compound; space group; method; remark; result; expt.
Th2Ce3O10; R-3m; r²SCAN; -; "density 8.31 g/cm³; energy above competing phases 8 meV/atom; cohesive energy 7.38 eV/atom"; -
calcium hexafluoroplatinate; R-3; r2SCAN+rVV10; -; "density 5.21 g/cm³; energy above competing phases -84 meV/atom; cohesive energy 4.31 eV/atom"; density 4.86 g/cm³ (LiSbF6 type, powder)
copper germanium selenide; P3; r²SCAN; -; net moment 0.00 μB per atom; -
Ga6Fe6Hf; Immm; r²SCAN; -; net moment 1.11 μB per atom; -
chalcopyrite lithium gallium telluride; I-42d; r2SCAN+D4; -; net moment 0.00 μB per atom; -
KCrMoF6; I-4m2; r²SCAN; -; "density 3.52 g/cm³; cohesive energy 4.43 eV/atom"; -
CuBa2O3; Immm; r²SCAN; -; "largest atomic moment 0.41 μB; magnetisation 0.00 T; lead of parallel spins over the best other order -50 meV per magnetic atom"; -
hexagonal NiTlF3; -; r²SCAN; -; net moment 0.13 μB per atom; saturation moment per atom 0.084 μB (6H, 77 K)
PdK2Te2; Immm; r2SCAN+rVV10; -; "density 4.58 g/cm³; energy above competing phases -32 meV/atom; cohesive energy 3.19 eV/atom"; -
Fe3NiO5F; C2; r2SCAN+U; -; net moment 0.00 μB per atom; -
MgScSi; Cmcm; r²SCAN; -; net moment 0.00 μB per atom; -
RuKCl6; F-43m; r2SCAN+rVV10; -; net moment 0.00 μB per atom; -
Mn3Cs4F13; P4/mmm; HSE06; -; calculated least direct gap 2.68 eV; -
lithium orthothiostannate; C2/c; r²SCAN; -; net moment 0.00 μB per atom; -
TaTlO3; P4mm; r²SCAN; -; "shear modulus 33 GPa; Young's modulus 86 GPa"; -
KCr2F6; P21/c; r2SCAN+U; the magnetic order is undecided; net moment 0.78 μB per atom; -
Bi2RbF7; P-3m1; HSE06; -; energy of formation -2.47 eV per atom; -
CuNaSe; P4/nmm; r²SCAN; -; "Debye mean of the sound speeds 2.41 km/s; highest sound speed in any direction 4.40 km/s; lowest sound speed in any direction 1.73 km/s; acoustic impedance of a polycrystal 19.5 MRayl; least lattice thermal conductivity at 300 K by Cahill's model 0.62 W/(m K)"; -
WSc2B6; P6/mmm; PBE; -; "density 6.71 g/cm³; energy above competing phases 35 meV/atom; cohesive energy 6.80 eV/atom; states at Fermi level 0.11 per eV per atom"; -
lead bromide iodide; Pnma; r2SCAN+rVV10; -; volume 32.7 Å³ per atom; -
GdAs; Fm-3m; r²SCAN; -; calculated band gap 0.00 eV; -
Lu2HfO4S; Cmc21; PBEsol, quasi-harmonic to first order; -; "mean linear thermal expansion at 300 K by PBEsol 7.2 10⁻⁶/K; mean linear thermal expansion from 300 to 1000 K by PBEsol 8.4 10⁻⁶/K; mean Grüneisen parameter at 300 K by PBEsol 1.32"; -
MnAs2O6; P4_2/mnm; r2SCAN+U; -; energy of formation -1.45 eV per atom; -
GaZr5Ge3; P6_3/mcm; r²SCAN; -; net moment 0.00 μB per atom; -
C; Fd-3m; r2SCAN+D3; -; net moment 0.00 μB per atom; -
Zr2CsCl9; R3m; r2SCAN+rVV10; -; volume 34.3 Å³ per atom; -
PtTl2S3; P2_1/m; r²SCAN; -; volume 23.6 Å³ per atom; -
CaNaKCl4; Imma; r2SCAN+rVV10; -; energy of formation -2.42 eV per atom; -
O3-potassium chromium disulfide; -; PBE; -; "density 3.12 g/cm³; cohesive energy 3.73 eV/atom"; -
MgMo3S4; P-1; HSE06; -; calculated band gap 1.89 eV; -
SnPd3; Pm-3m; BEEF-vdW; -; energy of formation -0.49 eV per atom; -
WCoLiCl6; P321; r2SCAN+U+rVV10; -; calculated least direct gap 2.48 eV; -